Calculated properties

Sn8Tl7NaP8S32 (space group #1) by HSEsol => calculated band gap in the presence of spin-orbit coupling 2.11 eV, theoretical density 4.46 g/cm³, E_hull (compound itself excluded from the hull) 6 meV/atom
Mg8In7SbSe16S4 (space group P3m1) by HSE06+D3 => calculated band gap in the presence of spin-orbit coupling 0.92 eV, theoretical density 4.83 g/cm³, E_hull (compound itself excluded from the hull) 83 meV/atom
Cd23HgMg8Se32 (space group #111) by HSEsol => calculated band gap in the presence of spin-orbit coupling 1.73 eV, theoretical density 5.20 g/cm³, E_hull (compound itself excluded from the hull) 10 meV/atom
Ca7CdNb16O32 (space group Cm) by r2SCANh => calculated band gap in the presence of spin-orbit coupling 1.62 eV, theoretical density 5.69 g/cm³, E_hull (compound itself excluded from the hull) 17 meV/atom
GaBi15Gd16O48 (space group #146) by hybrid DFT (HSE06) => calculated band gap in the presence of spin-orbit coupling 3.56 eV
Sn15Ti8HgO32 (space group #8) by r2SCANh => calculated band gap in the presence of spin-orbit coupling 1.70 eV, theoretical density 5.65 g/cm³, E_hull (compound itself excluded from the hull) 70 meV/atom
In7Mg16YP8N32 (space group #8) by r2SCANh => calculated band gap in the presence of spin-orbit coupling 3.22 eV, theoretical density 4.32 g/cm³, E_hull (compound itself excluded from the hull) 18 meV/atom
Zn56CdMg7O64 (space group #8) by hybrid DFT (HSE06) => calculated band gap in the presence of spin-orbit coupling 2.73 eV
SnZn31O16Se16 (space group #5) by r2SCANh => calculated band gap in the presence of spin-orbit coupling 1.13 eV, theoretical density 5.73 g/cm³, E_hull (compound itself excluded from the hull) 127 meV/atom
Sr3ZnGa8Se16O48 (space group #1) by hybrid DFT (HSE06) => calculated band gap in the presence of spin-orbit coupling 5.51 eV, theoretical density 4.60 g/cm³, E_hull (compound itself excluded from the hull) 14 meV/atom
ordered NiSn0.875Si0.125B2O6 (space group #148) by r2SCAN+U => calculated band gap in the presence of spin-orbit coupling 4.25 eV
HgGeB4C16N16 (space group #164) by HSE06+D3 => calculated band gap in the presence of spin-orbit coupling 5.16 eV, theoretical density 1.95 g/cm³, E_hull (compound itself excluded from the hull) 715 meV/atom